Simulation summary

- Cl adsorbed on L1_2-Al3Zr(111) (one atom per surface cell), A = 116 Å² per surface cell: r2SCAN (remark: not checked against measurements; a wider cell would probably scatter more) k∥-conserving fraction of electron reflection 0.79, interband share of electron reflection 0.22